Computed values

formula  symmetry  method  result
K2CaSe2  P-3m1  HSE  calculated lowest direct bandgap 3.15 eV
RbSc2SbS5  C2/m  HSE  calculated bandgap 2.10 eV